Computed values

At the DFT (r2SCAN) level, an O atom (bonded to 1 In and 2 Ga; 3.64 Å from the defect) at interstitial H (charge -1; as H on metal; nearest metals In at 1.9 Å, Zn at 1.9 Å, In at 2.3 Å, Ga at 3.1 Å and In at 3.3 Å) in InGaZnO4 in a low-density amorphous state at 4.75 g/cm³ (remark: not checked against measurements; a learned potential made the glass; usually not the lowest form at this charge; includes a lasting rearrangement of the glass; without the cell's charged background, about 0.2 eV higher per unit of positive charge; with the core hole its sign may differ) shows an O 1s binding energy shift in the initial-state approximation, relative to the O mean in the pristine film of -0.22 eV and an initial-state O 1s core-level binding energy shift relative to the same atom in the defect-free structure of 0.03 eV.
At the ωB97M-V//ωB97X-D3(BJ) level, gaseous ReMe3 (name: trimethylrhenium) shows an E(cation, optimized) − E(cation, neutral geometry) of -0.09 eV and an energy change on structural relaxation of the anion after vertical electron attachment of -0.51 eV.
According to B2GP-PLYP-D3(BJ)//ωB97X-D3(BJ), the Os⁻ + OH channel in DEA to Os(OH) in the gas phase (remark: not checked against measurements) has a thermodynamic threshold energy at 0 K of 2.74 eV.
At the DLPNO-CCSD(T)/CBS//B3LYP-D4 plus ωB97M-V/SMD solvation level, the aqueous-phase reaction [SiH2(OH)(BH3)]⁻ + H2O → [BH4]⁻ + SiH2(OH)2 (1 M undissociated species in pure water, implicit solvent only) (remark: checked against only a few measurements) shows a reaction free energy at 25 °C of -99.8 kJ/mol.
According to r2SCAN+rVV10, tetrakis(dimethylamido)hafnium adsorbed on amorphous HfO2 with no terminating surface groups (A = 1.19 nm² per cell) (remark: one patch of a glass that a learned potential made; the adsorbed molecule has a nearly broken bond) has a minimum interatomic distance between Hf of the adsorbed molecule and O of the substrate surface of 1.99 Å, a minimum interatomic distance between N of the adsorbed molecule and Hf of the substrate surface of 2.22 Å, a maximum Hf-N bond elongation upon adsorption of 22 % and a q_Bader of the adsorbed molecule of 0.11 e.
According to r2SCAN+rVV10, initially bare wurtzite ZnO(10-10), after adsorbing 0.7 HCl per nm² (1.34 nm² cell) has an energy of the slab's highest occupied electronic state, with the vacuum level at zero of -6.04 eV and a lowest empty electronic level of the slab, measured from vacuum of -4.75 eV.
At the harmonic transition-state theory on r2SCAN+rVV10//rev-vdW-DF2 level, the splitting of surface-bound SiH into adsorbed hydrogen and silicon atoms on Ir(211) (remark: the same calculation in rev-vdW-DF2 missed its lab check on barriers) shows a decadic logarithm of the forward rate coefficient in s⁻¹ at 200 °C of 10.4, a decadic logarithm of the forward rate coefficient in s⁻¹ at 300 °C of 10.8, a decadic logarithm of the forward rate coefficient in s⁻¹ at 400 °C of 11.2 and a log10 of the reverse rate constant in s⁻¹ at 300 °C, per site at unit coverages of 7.3.
According to r2SCAN ΔSCF on r2SCAN+rVV10 geometries, a Mo atom (in C8H18MoN2; bonded to 2 N, and to 2 O of the surface) of the adsorbed product of the step O-H* + O-Mo(NtBu)2(NMe2)* → (O)2Mo(NtBu)2* + HNMe2 (earlier: Mo(NtBu)2(NMe2)2 binds at O-H and loses NMe2 as HNMe2) on amorphous SiO2 with 4.1 OH per nm² (coverage 0.69 per nm²) (remark: not checked against measurements; one small patch, and a learned potential made the glass; the surface is metastable, as it has a lower form; the product may have lower forms; less sure for a transition metal in a compound) has a core-level Mo 3d5/2 binding-energy shift (relative to Mo bonded to 4 N in gaseous Mo(NtBu)2(NMe2)2) of 1.64 eV, an initial-state part of the Mo 3d5/2 shift (relative to Mo bonded to 4 N in gaseous Mo(NtBu)2(NMe2)2) of 1.99 eV and a final-state (screening) part of the Mo 3d5/2 shift (relative to Mo bonded to 4 N in gaseous Mo(NtBu)2(NMe2)2) of -0.35 eV.